Computed values

Within HSE06 (relaxed in HSE06), an O vacancy in amorphous InGaZnO4 of low density (4.75 g/cm³) (Fermi level at the conduction band minimum, against ½O2) (remark: a learned potential made the glass; not checked against measurements) is found to have a standard deviation over samples of the formation energy at the most stable site, charge +2 of 0.14 eV and a standard deviation over samples of the formation energy at the most stable site, charge 0 of 0.11 eV.